First-principles data

Task: estimate the r2SCAN+D4 result for LuAuSi (No. 187) (uniaxial strain ε = +2.25% along [0001]).
Answer: DOS within ~0.2 eV of EF 0.313 states/eV per atom

Task: estimate the r2SCAN result for V5S4 (No. 87) (uniaxial strain ε = +1% along [001]).
Answer: DOS within ~0.2 eV of EF 0.622 states/eV per atom, strain energy Es 1.039 meV per atom and tension-positive uniaxial stress 2.250 GPa

Task: estimate the r2SCAN result for Ca2Ir4CdSi3 (No. 115).
Answer: DOS within ~0.2 eV of EF 0.304 states/eV per atom, G_VRH 48.89 GPa, modulus of elasticity (Hill average) 132.8 GPa, elastic constant C11 220.7 GPa, elastic constant C12 115.2 GPa and elastic constant C13 124.4 GPa

Task: estimate the HSE06 result for PbSn2HgSe4 (No. 65).
Answer: DOS within ~0.2 eV of EF 0.071 states/eV per atom

Q: What does r2SCAN give for MnFe6Ge (P-6m2) (+3.6% uniaxial strain along [11-20], other dimensions held) (remark: doubtful: the cells may differ in a second way, such as a distortion that only some of them made, so their differences needn't come from the stated change)?
A: The DOS within ~0.2 eV of EF is 0.533 states/eV per atom.

Q: What does WC give for SnTe (stannous telluride) (No. 109)?
A: The DOS within ~0.2 eV of EF is 0.429 states/eV per atom and the average Fermi velocity is 3.716 10⁵ m/s.

Task: estimate the LDA result for NbSn2S3Te2Se (No. 8).
Answer: DOS within ~0.2 eV of EF 0.357 states/eV per atom

Task: estimate the mBEEF result for Ni3C2 (No. 127) (under 6 GPa pressure).
Answer: DOS within ~0.2 eV of EF 0.654 states/eV per atom

Task: estimate the PBEsol+U result for AgCuCl6 (No. 148) (under 1.5 GPa pressure).
Answer: DOS within ~0.2 eV of EF 0.944 states/eV per atom

Task: estimate the LDA result for V3Cr3RhGa (No. 146).
Answer: DOS within ~0.2 eV of EF 1.489 states/eV per atom

Q: What does PBEsol give for HfMo3N4 (No. 12)?
A: The DOS within ~0.2 eV of EF is 0.369 states/eV per atom.

Q: What does HSE06 give for GeSiC (No. 46) (under 3 GPa pressure)?
A: The DOS within ~0.2 eV of EF is 0.301 states/eV per atom.